{"compound": "α-cristobalite SiO2(101) with 4.9 single silanols per nm²", "system": "etch step (*O)3SiF + H2O(g) → (*O)2SiF(OH) + *OH (H2O breaking the Si-O back bond; biaxially strained by -4%), 1.50 nm² cell", "method": "transition-state theory on HSE06-D3(BJ)//r2SCAN+rVV10 with a ωB97M-V cluster correction", "remark": "r2SCAN+rVV10 missed its lab check on barriers", "common logarithm of the rate in s⁻¹ per empty site for crossing the barrier from the gas at 1 Torr and 25 °C": -19.4, "common logarithm of the rate in s⁻¹ per empty site for crossing the barrier from the gas at 1 Torr and 250 °C": -10.3, "common logarithm of the rate in s⁻¹ per empty site for crossing the barrier from the gas at 1 Torr and 600 °C": -5.3, "log₁₀ of the surface reaction rate constant k (s⁻¹) from the adsorbed state at 25 °C": -19.2, "log₁₀ of the surface reaction rate constant k (s⁻¹) from the adsorbed state at 250 °C": -5.9, "log₁₀ of the surface reaction rate constant k (s⁻¹) from the adsorbed state at 600 °C": 1.2}